Calculated properties

Cd7Sb2 (space group No. 166) by r2SCAN+rVV10, for the best-conducting or the mean polarisation -> energy of the lowest plasmon for the best-conducting or the mean polarisation 8.81 eV
P4TiW3 (space group No. 6) by r2SCAN, for the best-conducting or the mean polarisation -> energy of the lowest plasmon for the best-conducting or the mean polarisation 22.60 eV
Ca2IPdSi (space group No. 160), wavelength: 633, thickness: 10 by r2SCAN, for the best-conducting or the mean polarisation -> energy of the lowest plasmon for the best-conducting or the mean polarisation 14.22 eV, photon energy at which transitions between bands give an ε2 of 1 for the best-conducting or the mean polarisation 0.54 eV
Ca2BrF2 (space group I4/mmm) by r2SCAN, for the best-conducting or the mean polarisation (remark: above a zero of ε1 at 0.43 eV that is too damped to count) -> energy of the lowest plasmon for the best-conducting or the mean polarisation 1.78 eV
LiMgIn2 (space group Pmm2) by r2SCAN, for the best-conducting or the mean polarisation -> energy of the lowest plasmon for the best-conducting or the mean polarisation 11.41 eV
CTiV2 (space group No. 139), wavelength: 450, thickness: 10 by PBE, for the best-conducting or the mean polarisation -> energy of the lowest plasmon for the best-conducting or the mean polarisation 11.04 eV
SrTl3 (space group I4/mmm) by r2SCAN, for the best-conducting or the mean polarisation -> energy of the lowest plasmon for the best-conducting or the mean polarisation 9.95 eV
Ba5Mg30P7 (space group No. 123) by r2SCAN, for the best-conducting or the mean polarisation (remark: above a zero of ε1 at 3.45 eV that is too damped to count) -> energy of the lowest plasmon for the best-conducting or the mean polarisation 11.52 eV